DFT results

| formula | case | method | remark | atomic spin population (Voronoi partitioning) [electrons] |
|---|---|---|---|---|
| diamond cubic Si | C interstitial adjacent to Au at a substitutional site, charge 0, spin 3/2, about Cs symmetry, nucleus: Si with 3 Si at 2.38 to 2.39 Å and 1 Au at 2.53 Å, 5.66 Å from the atom with the most spin | r2SCAN on HSE06 geometries | a state with opposed spins is lower; the ground state is unsure | 0.069 |